Simulation summary

Crystal	Symmetry	Theory	Remark	ΔGf(200 °C) from Ta(s) and Cl₂(g, 1 bar), harmonic approximation [eV atom⁻¹]	ΔGf(300 °C) from Ta(s) and Cl₂(g, 1 bar), harmonic approximation [eV atom⁻¹]	ΔGf(400 °C) from Ta(s) and Cl₂(g, 1 bar), harmonic approximation [eV atom⁻¹]
TaCl4	C2/m	RPBE//rev-vdW-DF2	not checked against measurements	-0.898	-0.833	-0.770